Computed values

Task: estimate the AM05 result for the neutral H interstitial in elemental silicon (32-atom cell, from the pure elements) (remark: doubtful: it includes the strain energy of another functional's geometry).
Answer: formation energy E_f 1.40 eV

Q: What does PET-OMat-S (machine-learned potential) give for a neutral Se self-interstitial in sulvanite-type copper vanadium selenide (32-atom cell, from the pure elements)?
A: The formation energy E_f is 2.06 eV.